Simulation summary

G0W0@ωB97X-D3(BJ)//ωB97X-D3(BJ) run on gaseous Si(OtBu)3, name: tris(tert-butoxo)silicon (remark: not checked against measurements) finished: binding energy of the occupied level numbered 7 from the HOMO, degenerate sets counted once = 11.5 eV, binding energy of the occupied level numbered 8 from the HOMO, degenerate sets counted once = 12.6 eV, binding energy of the occupied level numbered 9 from the HOMO, degenerate sets counted once = 12.7 eV, binding energy of the occupied level numbered 10 from the HOMO, degenerate sets counted once = 13.1 eV, binding energy of the occupied level numbered 11 from the HOMO, degenerate sets counted once = 13.4 eV, binding energy of the occupied level numbered 12 from the HOMO, degenerate sets counted once = 13.9 eV
G0W0@ωB97X-D3(BJ)//ωB97X-D3(BJ) run on gaseous Ni(dmap)2, name: bis(1-dimethylamino-2-propoxo)nickel (remark: not checked against measurements) finished: binding energy of the occupied level numbered 7 from the HOMO, degenerate sets counted once = 9.7 eV, binding energy of the occupied level numbered 8 from the HOMO, degenerate sets counted once = 9.8 eV, binding energy of the occupied level numbered 9 from the HOMO, degenerate sets counted once = 9.8 eV, binding energy of the occupied level numbered 10 from the HOMO, degenerate sets counted once = 11.2 eV, binding energy of the occupied level numbered 11 from the HOMO, degenerate sets counted once = 12.0 eV, binding energy of the occupied level numbered 12 from the HOMO, degenerate sets counted once = 12.2 eV
G0W0@ωB97X-D3(BJ)//ωB97X-D3(BJ) run on gaseous CHBr2, name: dibromomethyl radical (remark: not checked against measurements) finished: binding energy of the occupied level numbered 7 from the HOMO, degenerate sets counted once = 15.7 eV, binding energy of the occupied level numbered 8 from the HOMO, degenerate sets counted once = 20.0 eV, binding energy of the occupied level numbered 9 from the HOMO, degenerate sets counted once = 20.8 eV, binding energy of the occupied level numbered 10 from the HOMO, degenerate sets counted once = 24.9 eV, binding energy of the occupied level numbered 11 from the HOMO, degenerate sets counted once = 26.8 eV
G0W0@ωB97X-D3(BJ)//ωB97X-D3(BJ) run on gaseous SiH(NHtBu)2, name: bis(tert-butylamido)hydridosilicon (remark: not checked against measurements) finished: binding energy of the occupied level numbered 7 from the HOMO, degenerate sets counted once = 12.5 eV, binding energy of the occupied level numbered 8 from the HOMO, degenerate sets counted once = 12.7 eV, binding energy of the occupied level numbered 9 from the HOMO, degenerate sets counted once = 13.1 eV, binding energy of the occupied level numbered 10 from the HOMO, degenerate sets counted once = 13.3 eV, binding energy of the occupied level numbered 11 from the HOMO, degenerate sets counted once = 13.7 eV, binding energy of the occupied level numbered 12 from the HOMO, degenerate sets counted once = 13.9 eV
G0W0@ωB97X-D3(BJ)//ωB97X-D3(BJ) run on gaseous GeBr2I, name: dibromoiodogermyl radical (remark: not checked against measurements) finished: binding energy of the occupied level numbered 7 from the HOMO, degenerate sets counted once = 11.8 eV, binding energy of the occupied level numbered 8 from the HOMO, degenerate sets counted once = 12.2 eV, binding energy of the occupied level numbered 9 from the HOMO, degenerate sets counted once = 12.6 eV, binding energy of the occupied level numbered 10 from the HOMO, degenerate sets counted once = 12.8 eV, binding energy of the occupied level numbered 11 from the HOMO, degenerate sets counted once = 12.9 eV, binding energy of the occupied level numbered 12 from the HOMO, degenerate sets counted once = 13.2 eV
G0W0@ωB97X-D3(BJ)//ωB97X-D3(BJ) run on gaseous Mg(EtCp), name: (ethylcyclopentadienyl)magnesium (remark: not checked against measurements) finished: binding energy of the occupied level numbered 7 from the HOMO, degenerate sets counted once = 13.1 eV, binding energy of the occupied level numbered 8 from the HOMO, degenerate sets counted once = 13.4 eV, binding energy of the occupied level numbered 9 from the HOMO, degenerate sets counted once = 13.6 eV, binding energy of the occupied level numbered 10 from the HOMO, degenerate sets counted once = 14.5 eV, binding energy of the occupied level numbered 11 from the HOMO, degenerate sets counted once = 15.4 eV, binding energy of the occupied level numbered 12 from the HOMO, degenerate sets counted once = 16.6 eV
G0W0@ωB97X-D3(BJ)//ωB97X-D3(BJ) run on gaseous Ni(PF3)2, name: bis(trifluorophosphine)nickel (remark: not checked against measurements) finished: binding energy of the occupied level numbered 7 from the HOMO, degenerate sets counted once = 15.8 eV, binding energy of the occupied level numbered 8 from the HOMO, degenerate sets counted once = 16.2 eV, binding energy of the occupied level numbered 9 from the HOMO, degenerate sets counted once = 17.4 eV, binding energy of the occupied level numbered 10 from the HOMO, degenerate sets counted once = 18.6 eV, binding energy of the occupied level numbered 11 from the HOMO, degenerate sets counted once = 19.4 eV, binding energy of the occupied level numbered 12 from the HOMO, degenerate sets counted once = 22.5 eV
G0W0@ωB97X-D3(BJ)//ωB97X-D3(BJ) run on gaseous IrH2Cl2, name: dichlorodihydridoiridium (remark: not checked against measurements) finished: binding energy of the occupied level numbered 7 from the HOMO, degenerate sets counted once = 12.0 eV, binding energy of the occupied level numbered 8 from the HOMO, degenerate sets counted once = 12.0 eV, binding energy of the occupied level numbered 9 from the HOMO, degenerate sets counted once = 12.2 eV, binding energy of the occupied level numbered 10 from the HOMO, degenerate sets counted once = 12.4 eV, binding energy of the occupied level numbered 11 from the HOMO, degenerate sets counted once = 13.4 eV, binding energy of the occupied level numbered 12 from the HOMO, degenerate sets counted once = 13.7 eV
G0W0@ωB97X-D3(BJ)//ωB97X-D3(BJ) run on gaseous SiH2(NsBu2), name: (di-sec-butylamido)dihydridosilicon (remark: not checked against measurements) finished: binding energy of the occupied level numbered 7 from the HOMO, degenerate sets counted once = 11.9 eV, binding energy of the occupied level numbered 8 from the HOMO, degenerate sets counted once = 12.1 eV, binding energy of the occupied level numbered 9 from the HOMO, degenerate sets counted once = 12.3 eV, binding energy of the occupied level numbered 10 from the HOMO, degenerate sets counted once = 12.3 eV, binding energy of the occupied level numbered 11 from the HOMO, degenerate sets counted once = 12.6 eV, binding energy of the occupied level numbered 12 from the HOMO, degenerate sets counted once = 12.9 eV
G0W0@ωB97X-D3(BJ)//ωB97X-D3(BJ) run on gaseous FeF2(CO)2, name: dicarbonyldifluoroiron (remark: not checked against measurements) finished: binding energy of the occupied level numbered 7 from the HOMO, degenerate sets counted once = 13.2 eV, binding energy of the occupied level numbered 8 from the HOMO, degenerate sets counted once = 13.6 eV, binding energy of the occupied level numbered 9 from the HOMO, degenerate sets counted once = 13.7 eV, binding energy of the occupied level numbered 10 from the HOMO, degenerate sets counted once = 14.4 eV, binding energy of the occupied level numbered 11 from the HOMO, degenerate sets counted once = 14.8 eV, binding energy of the occupied level numbered 12 from the HOMO, degenerate sets counted once = 15.8 eV
G0W0@ωB97X-D3(BJ)//ωB97X-D3(BJ) run on gaseous Cu(acac)2, name: bis(acetylacetonato)copper (remark: not checked against measurements) finished: binding energy of the occupied level numbered 7 from the HOMO, degenerate sets counted once = 10.5 eV, binding energy of the occupied level numbered 8 from the HOMO, degenerate sets counted once = 10.7 eV, binding energy of the occupied level numbered 9 from the HOMO, degenerate sets counted once = 10.8 eV, binding energy of the occupied level numbered 10 from the HOMO, degenerate sets counted once = 10.9 eV, binding energy of the occupied level numbered 11 from the HOMO, degenerate sets counted once = 11.0 eV, binding energy of the occupied level numbered 12 from the HOMO, degenerate sets counted once = 11.3 eV
G0W0@ωB97X-D3(BJ)//ωB97X-D3(BJ) run on gaseous HfCl2(OEt), name: dichloro(ethoxo)hafnium (remark: not checked against measurements) finished: binding energy of the occupied level numbered 7 from the HOMO, degenerate sets counted once = 12.7 eV, binding energy of the occupied level numbered 8 from the HOMO, degenerate sets counted once = 13.2 eV, binding energy of the occupied level numbered 9 from the HOMO, degenerate sets counted once = 13.9 eV, binding energy of the occupied level numbered 10 from the HOMO, degenerate sets counted once = 14.2 eV, binding energy of the occupied level numbered 11 from the HOMO, degenerate sets counted once = 15.1 eV, binding energy of the occupied level numbered 12 from the HOMO, degenerate sets counted once = 16.6 eV
G0W0@ωB97X-D3(BJ)//ωB97X-D3(BJ) run on gaseous Ti(NEtMe), name: (ethylmethylamido)titanium (remark: not checked against measurements; a ground state's spin is unsure) finished: binding energy of the occupied level numbered 7 from the HOMO, degenerate sets counted once = 12.6 eV, binding energy of the occupied level numbered 8 from the HOMO, degenerate sets counted once = 13.4 eV, binding energy of the occupied level numbered 9 from the HOMO, degenerate sets counted once = 14.3 eV, binding energy of the occupied level numbered 10 from the HOMO, degenerate sets counted once = 14.9 eV, binding energy of the occupied level numbered 11 from the HOMO, degenerate sets counted once = 15.3 eV, binding energy of the occupied level numbered 12 from the HOMO, degenerate sets counted once = 15.7 eV
G0W0@ωB97X-D3(BJ)//ωB97X-D3(BJ) run on gaseous BCl2(NHtBu), name: (tert-butylamino)dichloroborane finished: binding energy of the occupied level numbered 7 from the HOMO, degenerate sets counted once = 13.3 eV, binding energy of the occupied level numbered 8 from the HOMO, degenerate sets counted once = 13.5 eV, binding energy of the occupied level numbered 9 from the HOMO, degenerate sets counted once = 14.0 eV, binding energy of the occupied level numbered 10 from the HOMO, degenerate sets counted once = 14.2 eV, binding energy of the occupied level numbered 11 from the HOMO, degenerate sets counted once = 14.4 eV, binding energy of the occupied level numbered 12 from the HOMO, degenerate sets counted once = 15.1 eV